DFT results

1. HCl/hydroxylated bixbyite Y₂O₃(111), bridging OH density 3.1 nm⁻², non-dissociative adsorption, θ = 0.52 nm⁻²: r2SCAN+rVV10 (remark: at best metastable, as a reacted form is lower in r2SCAN+rVV10) minimum Cl-Y distance between adsorbate Cl and surface Y 3.18 Å, largest change in d(Cl–H) from the free to the adsorbed molecule 0.008 Å